When a freestanding corundum-type Al2O3 (α phase, R-3c) nanosheet with (10-10) faces and a thickness of 8 cation layers (indexed on a 4.8 × 4.8 × 13.0 Å cell, 2×1 cell, bare, doped with 2 Mg for Al and 1 O vacancy per 123 Å² cell, dopants in the outermost cation layer) is calculated with r2SCAN+rVV10 (remark: not checked against measurements), the mean effective coordination number of Mg is 3.4, the mean bond length of Mg is 1.938 Å, the mean Bader charge of Mg is 1.68 e, the shortest distance from Mg to Mg is 6.50 Å, the shortest distance from Mg to O vacancy is 1.96 Å and the mean change in the bond vectors far from the dopants is 0.01 Å.